HSE predicts that an O vacancy near the interface of nitrided SiO2 on 4H-SiC(11-20) (2.6 Å into the amorphous SiO2 from interface 1, at a site bonded to 2 Si) (remark: one site in one model; one charge is only metastable; a charge may be bound only by the small cell; this method missed its lab check) has a thermodynamic transition level ε(+1/0) relative to the 4H-SiC valence band maximum of -1.36 eV, a +1/0 transition level below the CBM of 4H-SiC of 4.49 eV, a trap energy E_T − E_V for the +1/0 transition, with respect to the a-SiO2 valence band of 1.19 eV and a separation between the amorphous SiO2 conduction-band edge and the +1/0 trap level, E_C − E_t of 6.28 eV.